Simulation summary

Formula; Space group; Case; Functional; Remark; Work function [eV]; experiment
Y4N3; R-3m; (11-20) surface, 3.5 Å film; GGA-PBEsol; -; 2.81; -
Ta2Te3; C2/m; sheet, 1 layer; r²SCAN+D3(BJ); -; 4.74; -
Te2Se; P63mc; sheet, 4 layers; HISS+SOC; doubtful; 6.22; -
HfCoSi; Pnma, No. 62; (010)-oriented surface, 5.7 Å thick film; vdW-DF2; -; 4.65; -
hexagonal close-packed Sn; -; (0001)-oriented surface, 21.3 Å thick film; LDA+SOC; -; 4.22; Sn (I41/amd): work function = 4.38 eV (clean surface in vacuum)
NbNi₄; Imma, No. 74; (001)-oriented surface, 6.1 Å thick film; HSE06; -; 4.48; -
Zn2InSb2; P-3m1; (11-20) surface, 4.3 Å film; HSE06; doubtful; 4.71; -
Au₆CuIn₂; P4₂/mnm, No. 136; (001)-oriented surface, 8.0 Å thick film; r²SCAN; -; 4.54; -
Ni₂AuAgSn₄; C2/m, No. 12; (010)-oriented surface, 8.2 Å thick film; LDA; -; 4.62; -
CoNiCu₂; R3̄m, No. 166; (112̄0)-oriented surface, 4.9 Å thick film; HISS; doubtful: the cells may be in different spin or electronic states, so their differences needn't come from the stated change; 4.34; -
Au5AgZn4; P4/mmm; (110) surface, 4.3 Å film; GGA-PBEsol; -; 4.65; -
Mn₂Pt₆Ni; Fmmm, No. 69; (001)-oriented surface, 5.8 Å thick film; GGA-PBEsol; not the ground state; 5.29; -
GeSi₃C₃Sn; Amm2, No. 38; (010)-oriented surface, 6.9 Å thick film; HSE06; -; 4.82; -
Fe₃CoNi; R3m, No. 160; (112̄0)-oriented surface, 7.4 Å thick film; GGA-PBEsol; not the ground state; 4.21; -
Zr₆C₃O₂; C2/m, No. 12; (110)-oriented surface, 4.7 Å thick film; HSE06; -; 3.27; -
MoP₂; Cmc2₁, No. 36; (100)-oriented surface, 4.7 Å thick film; r²SCAN; -; 4.35; -
Mg₂Ir₃Sb; P3̄m1, No. 164; (101̄0)-oriented surface, 15.3 Å thick film; MS0; -; 4.20; -
HfSTe; -; Br on the S site in a sheet, x_Br = 12.5%; r²SCAN; -; 4.63; -
KSrBi; -; (10-10) film, about 10 Å thick; GGA-PBEsol; -; 3.52; -
V₅Si₃; I4/mcm, No. 140; (101)-oriented surface, 6.3 Å thick film; HSE06; -; 4.12; -
Ba₂SrZn; -; (110) thin film, t ≈ 8 Å, outermost Ba atoms replaced with La; GGA-PBEsol; -; 2.81; -
Nb₅SiAs₂; I4/mcm, No. 140; (100)-oriented surface, 10.0 Å thick film; GGA-PBEsol; -; 4.20; -
Zr₆MoAg; C2/m, No. 12; (100)-oriented surface, 9.3 Å thick film; BEEF-vdW; -; 4.03; -
Zr₂CoGe; P2₁/m, No. 11; (110)-oriented surface, 9.0 Å thick film; HSE06; -; 4.46; -